Calculated properties

crystal, space group, case, method, remark, result
La3Zn2Sn2, Immm, -, r²SCAN, -, density of states N(E) averaged over approximately E_F ± 0.4 eV 0.764 states/eV per atom
C2InSnTi4, #187, "(11-20) surface, d_slab = 7.8 Å", r2SCAN+SOC, doubtful: it includes the strain energy of another functional's geometry, surface energy 2.21 J m⁻²
Mo2N4TiV, #156, "(11-20) surface, d_slab = 5.6 Å", AM05, -, work function φ 3.48 eV
O6RuSr2Tl, #12, -, r²SCAN, not the ground state, cell parameter a 9.897 Å; b lattice parameter 5.733 Å; unit-cell edge length c 5.855 Å
Ce2N2Se, #164, "(10-11) surface, d_slab = 12.1 Å", GGA-PBEsol, -, surface energy 1.30 J m⁻²
Al2Ir2La, #129, "(1 0 0) surface, d_slab = 10.7 Å", r²SCAN, -, work function φ 3.91 eV
Au2K3P2Rb, #6, "Cs_K defect (site 2 of 3), 1 of 12 replaced", PET-MAD-S 1.6 (machine-learned potential), -, substitutional energy 0.15 eV
Ga4SSe3, #187, "Cd_Ga defect (site 2 of 4), x_Cd = 12.5%", r2SCAN+D3(BJ), doubtful, total magnetic moment per cell 0.221 Bohr magnetons; highest spin moment of any atom 0.073 Bohr magnetons
BeZnTe2, P3m1, "(11-20) surface, 6.2 Å film", HSE, -, E_vac − E_VBM 6.04 eV
Nb5Ru, #123, -, HISS, -, density of states N(E) averaged over approximately E_F ± 0.4 eV 0.647 states/eV per atom
Sr5Zn2, C2/c, -, r²SCAN, -, minimum nearest-neighbour distance 3.256 Å
Cu2SnS3, -, "(010) film, about 11 Å thick (on the ordered crystal's own axes), with O for the outermost S", MS0, -, work function φ 4.54 eV